Compound & Symmetry & Case & Theory & Remark & Result & expt. \\
\hline
(11$\bar{2}$0)-oriented PtCuAl$_{3}$ surface & P3m1 & 8.5 Å slab & RPBE & doubtful: it includes the strain energy of another functional's geometry & surface energy 1.0 J/m2 & - \\
rock-salt ScN & Fm-3m & (001) surface, 11.3 Å film & HSE06 & - & electron affinity (EA) 3.1 eV & - \\
CrAlO2Cl2 & Pmm2 & - & vdW-DF-C09 & - & largest local magnetic moment (spin contribution) 2.840 Bohr magnetons & - \\
Zn$_{6}$S$_{5}$Se & P3m1 & substitutional In on the Zn site (InZn) (site 5 of 6), sublattice concentration 1/18 & GGA-PBE & doubtful: the moment doesn't fit the electron count, so bands are partly filled on this k-mesh & total magnetization of the cell 0.875 Bohr magnetons; largest local magnetic moment (spin contribution) 0.403 Bohr magnetons & - \\
spinel magnesium ferrite & - & - & GGA-PBEsol & not the ground state; doubtful & magnetic moment 1.3 Bohr magnetons per atom & saturation moment per atom 0.157 μB (spinel, extrapolated to 0 K) \\
Sn$_{4}$S$_{5}$Se$_{2}$Te & Cm & - & GGA-PBE & - & computed ε(lowest unoccupied) − ε(highest occupied) 0.199 eV; computed largest spacing between adjacent energy levels near the Fermi level 0.203 eV & - \\
Si$_{3}$C$_{2}$Ge & Imm2 & substitutional P on the C site (PC), doped with 10% phosphorus & r²SCAN & - & unit-cell parameter a 3.366 Å; cell length b 10.20 Å; c 4.800 Å; average distance from the dopant site to its 4 nearest neighbors 2.252 Å; change in cell volume per atom 4.630 % & - \\
MnBiSbTe$_{4}$ & R3m & - & PET-OMat-S+D3(BJ) (machine-learned potential) & - & E$_{f}$ -0.2 eV per atom & - \\
Ta$_{2}$AsP & Imm2 & - & PET-OMat-S (machine-learned potential) & - & mean atomic volume 17 A^3/atom & - \\
InSe & R3m & sheet, 2 layers & r²SCAN & - & E$_{vac}$ − E$_{VBM}$ 5.9 eV & - \\
In$_{2}$AlPAs$_{2}$ & Cm & - & GGA-PBE & - & computed largest spacing between adjacent energy levels near the Fermi level 0.488 eV; computed ε(lowest unoccupied) − ε(highest occupied) 0.488 eV & - \\
Sc$_{3}$AlN$_{4}$ & C2/m & - & r²SCAN & - & computed energy gap 0.7 eV & - \\
RuWO$_{5}$ & Pm & - & r²SCAN & - & N(E) within ~0.4 eV of E$_{F}$ 0.259 states/eV per atom & - \\
(100)-oriented TaWMo surface & Fmm2 & 7.9 Å slab & GGA-PBEsol & - & WF 4.2 eV & - \\
GeSi5C5Sn & P3m1 & - & GGA-PBE & - & N(E) within ~0.4 eV of E$_{F}$ 0.119 states/eV per atom & - \\
LaYNb$_{2}$O$_{8}$ & C2 & - & MACE-MPA-0 (machine-learned potential) & - & mean atomic volume 14 A^3/atom & - \\